DFT results

We ran r2SCAN with HSE06 band edges on interstitial H in NZP-type RbZr2(PO4)3 and found that its transition level above valence band (+1/-1) is 4.30 eV and its transition level below conduction band (+1/-1) is 2.02 eV.
When a N substitutional on O in strontium yttrium oxide SrY2O4 (Cmcm, #63) (on the 4a site, fractional coordinates 0, 0, 0) is calculated with HSE, the transition level above valence band (+1/0) is 0.86 eV, the transition level below conduction band (+1/0) is 3.84 eV, the transition level above valence band (0/-1) is 2.08 eV and the transition level below conduction band (0/-1) is 2.62 eV.
When an O-site vacancy in clinopyroxene CaZnGe2O6 (8f site, fractional coordinates 0.14, 0.26, 0.66) is calculated with r2SCAN with HSE06 band edges (remark: further charges may be stable), the transition level above valence band (+2/0) is 2.40 eV and the transition level below conduction band (+2/0) is 2.10 eV.
When a Ba-site vacancy in sodium barium tantalum oxide NaBa3TaO6 (R-3c, #167) is calculated with HSE, the transition level above valence band (+2/+1) is 0.12 eV and the transition level below conduction band (+2/+1) is 4.80 eV.
When a S self-interstitial in bismuth gallium sulfide Bi3GaS6 (Cmc2_1, #36) is calculated with r2SCAN+rVV10 with HSE06 band edges (remark: further charges may be stable), the transition level above valence band (+4/+2) is 0.76 eV, the transition level below conduction band (+4/+2) is 1.38 eV, the transition level above valence band (+2/0) is 1.10 eV, the transition level below conduction band (+2/0) is 1.05 eV, the transition level above valence band (0/-2) is 1.55 eV and the transition level below conduction band (0/-2) is 0.59 eV.
When Se on Sb's site in orthorhombic ZnSb (Pbca) is calculated with r2SCAN with HSE06 band edges, the transition level above valence band (+1/-1) is 0.22 eV, the transition level below conduction band (+1/-1) is 0.40 eV, the transition level above valence band (-1/-3) is 0.52 eV and the transition level below conduction band (-1/-3) is 0.10 eV.
When a C substitutional on P in Be2Si2AsP3 (C2, #5) (2b position, fractional coordinates 0, 0.23, 0.5) is calculated with DD-RSH-CAM, the transition level above valence band (0/-1) is 0.06 eV and the transition level below conduction band (0/-1) is 1.69 eV.
We ran HSE on a Mn substitutional on Al in aluminum selenide Al2Se3 (Cc, #9) (on the 4a site, fractional coordinates 0.03, 0.25, 0.5) and found that its transition level above valence band (0/-1) is 0.59 eV and its transition level below conduction band (0/-1) is 2.38 eV.
When an O-site vacancy in magnesium cadmium zinc oxide MgCd2ZnO4 (Imma, #74) (Wyckoff position 8i (0.23, 0.25, 0.49)) is calculated with r2SCAN with HSE06 band edges (remark: further charges may be stable), the transition level above valence band (+2/+1) is 1.73 eV, the transition level below conduction band (+2/+1) is 0.19 eV, the transition level above valence band (+1/0) is 1.84 eV and the transition level below conduction band (+1/0) is 0.08 eV.
When Sn on Sb's site in BiSb7Te12 (C2/m) (site 8j at 0.15 0.38 0.19) is calculated with r2SCAN+rVV10 with HSE06 band edges, the transition level above valence band (0/-1) is 0.00 eV and the transition level below conduction band (0/-1) is 0.48 eV.
We ran r2SCAN+rVV10 with HSE06 band edges on a F substitutional on Te in bismuth indium telluride BiInTe2 (R3m, #160) (on the 3a site, fractional coordinates 0, 0, 0.59) (remark: The perfect crystal gains by a distortion that a defect or a carrier set off in another calculation, so it is probably unstable at 0 K, and these numbers are for the undistorted form) and found that its transition level above valence band (0/-1) is 0.00 eV and its transition level below conduction band (0/-1) is 0.15 eV.
We ran HSE on F on S's site in β-GaS (P63/mmc) and found that its transition level above valence band (+1/0) is 1.29 eV, its transition level below conduction band (+1/0) is 1.11 eV, its transition level above valence band (0/-1) is 1.40 eV and its transition level below conduction band (0/-1) is 1.00 eV.
We ran DD-RSH-CAM on an O-site vacancy in K2Zr(BO3)2 (R-3m, #166) and found that its transition level above valence band (+2/+1) is 4.39 eV, its transition level below conduction band (+2/+1) is 3.21 eV, its transition level above valence band (+1/0) is 4.60 eV, its transition level below conduction band (+1/0) is 3.00 eV, its transition level above valence band (0/-1) is 6.58 eV and its transition level below conduction band (0/-1) is 1.01 eV.
When a Sn substitutional on In in CaFe2O4-type SrIn2O4 (4c (0.08, 0.25, 0.89)) is calculated with HSE (remark: further charges may be stable), the transition level above valence band (+1/0) is 3.46 eV and the transition level below conduction band (+1/0) is 0.02 eV.
We ran r2SCAN with HSE06 band edges on a N substitutional on O in Zn2SiO4-III (4c (0.06, 0.25, 0.24)) and found that its transition level above valence band (+1/0) is 0.17 eV, its transition level below conduction band (+1/0) is 4.53 eV, its transition level above valence band (0/-1) is 3.04 eV and its transition level below conduction band (0/-1) is 1.67 eV.
We ran r2SCAN with HSE06 band edges on a Li-site vacancy in cesium lithium titanium oxide Cs3LiTi7O16 (P1, #1) (remark: further charges may be stable) and found that its transition level above valence band (+3/0) is 0.76 eV, its transition level below conduction band (+3/0) is 3.80 eV, its transition level above valence band (0/-1) is 1.01 eV and its transition level below conduction band (0/-1) is 3.55 eV.
We ran r2SCAN+rVV10 with HSE06 band edges on a Se-site vacancy in W2MoTe2Se4 (P-6m2, #187) (Wyckoff position 2h (1/3, 2/3, 0.25)) and found that its transition level above valence band (0/-1) is 0.86 eV, its transition level below conduction band (0/-1) is 0.28 eV, its transition level above valence band (-1/-2) is 1.00 eV and its transition level below conduction band (-1/-2) is 0.15 eV.
We ran HSE on S on O's site in rutile SnO2 (P42/mnm) and found that its transition level above valence band (+1/0) is 0.93 eV and its transition level below conduction band (+1/0) is 1.91 eV.
We ran HSE on a Se-site vacancy in Sc2TeSe2 (Immm, #71) (remark: further charges may be stable) and found that its transition level above valence band (+2/0) is 1.17 eV and its transition level below conduction band (+2/0) is 0.17 eV.
When a N-site vacancy in Y3ONS2 (C2/m, #12) is calculated with HSE (remark: further charges may be stable), the transition level above valence band (+3/+2) is 1.22 eV, the transition level below conduction band (+3/+2) is 2.01 eV, the transition level above valence band (+2/+1) is 2.02 eV and the transition level below conduction band (+2/+1) is 1.22 eV.
We ran HSE on Nb on W's site next to a vacancy of W in 2H-WSe2 (P63/mmc) and found that its transition level above valence band (0/-1) is 0.32 eV, its transition level below conduction band (0/-1) is 1.12 eV, its transition level above valence band (-1/-2) is 0.88 eV, its transition level below conduction band (-1/-2) is 0.57 eV, its transition level above valence band (-2/-3) is 1.28 eV and its transition level below conduction band (-2/-3) is 0.16 eV.
We ran r2SCAN with HSE06 band edges on a Li substitutional on Hg in mercury zinc sulfide HgZnS2 (Cm, #8) (on the 2a site, fractional coordinates 0, 0, 0) and found that its transition level above valence band (+1/-1) is 0.17 eV and its transition level below conduction band (+1/-1) is 1.35 eV.
We ran r2SCAN with HSE06 band edges on a Se substitutional on P in CoSb2-type RhP2 (4e (0.34, 0.62, 0.13)) (remark: further charges may be stable) and found that its transition level above valence band (+1/0) is 0.78 eV and its transition level below conduction band (+1/0) is 0.04 eV.
When antisite Nb on the Cu sublattice in copper niobium sulfide CuNbS3 (Pnma, #62) is calculated with r2SCAN with HSE06 band edges (remark: further charges may be stable), the transition level above valence band (+3/+1) is 0.61 eV, the transition level below conduction band (+3/+1) is 0.40 eV, the transition level above valence band (+1/0) is 0.80 eV and the transition level below conduction band (+1/0) is 0.22 eV.
When an In self-interstitial in scandium indium oxide Sc4In2O9 (P-3c1, #165) is calculated with r2SCAN with HSE06 band edges (remark: further charges may be stable), the transition level above valence band (+3/+1) is 3.89 eV and the transition level below conduction band (+3/+1) is 1.54 eV.
We ran r2SCAN with HSE06 band edges on a H self-interstitial in sodium platinum hydride Na2PtH6 (Fm-3m, #225) and found that its transition level above valence band (+1/0) is 3.15 eV, its transition level below conduction band (+1/0) is 1.46 eV, its transition level above valence band (0/-1) is 3.80 eV and its transition level below conduction band (0/-1) is 0.81 eV.
When a N substitutional on S in stannite Ag2ZnSnS4 is calculated with HSE, the transition level above valence band (0/-1) is 0.69 eV and the transition level below conduction band (0/-1) is 0.65 eV.
When interstitial H in ZnTe (F-43m) is calculated with r²SCAN, the transition level above valence band (+1/-1) is 0.82 eV.
We ran HSE on Sb on Ge's site in Cd2GeSiAs4 (I-4) and found that its transition level above valence band (+1/0) is 1.01 eV and its transition level below conduction band (+1/0) is 0.00 eV.
When antisite Y on the Ca sublattice in calcium yttrium oxide CaY2O4 (Cmcm, #63) is calculated with r2SCAN with HSE06 band edges (remark: further charges may be stable), the transition level above valence band (+1/0) is 4.70 eV and the transition level below conduction band (+1/0) is 0.02 eV.
When the Sn-Sn pair (Sn_{Zn}–Sn_{Zn}) in wurtzite ZnO is calculated with HSE (remark: at or just beyond a band edge in HSE06), the transition level above valence band (+2/0) is 2.67 eV and the transition level below conduction band (+2/0) is -0.14 eV.
When In on Cd's site in HgCd3Te4 (P-43m) is calculated with DD-RSH-CAM, the transition level above valence band (+1/0) is 1.44 eV and the transition level below conduction band (+1/0) is 0.00 eV.